DFT results

amorphous Al₂O₃ with 7.2 × 10¹⁴ F atoms/cm², etch step *AlF2 + HCl(g) → *AlF2-Cl + H (on 1 O) (HCl splitting its H-Cl bond), Al site starting with two Al–F bonds (1.65, 1.72 Å) and two Al–O bonds (1.79, 1.82 Å), 1.11 nm² periodic cell; r2SCAN+rVV10 (remark: one patch of a glass that a learned potential made; one site of one small amorphous model; the surface is metastable, as it has a lower form); Al-Cl distance at the transition state (a bond that the reaction forms): 2.60 Å; chlorine–hydrogen separation in the transition state for the bond that breaks: 1.36 Å
RuAl(110) with 6.0 Cl per nm² on its terrace, etch step *AlCl2 + *Cl → AlCl3(g) (the Al is an adatom, and takes Cl from the terrace), 1.00 nm² cell; r2SCAN+rVV10 (remark: its electronic state is in doubt; r2SCAN+rVV10's magnetism here may be an artefact); r(Al-Cl) at the TS, bond formed: 2.30 Å; Ru-Cl distance at the transition state, a bond that the reaction breaks, shorter of two: 3.18 Å; Ru–Cl distance at the saddle point, longer of two bonds broken by the reaction: 3.37 Å; lower bound on the imaginary-mode wavenumber of the transition state: 21 1/cm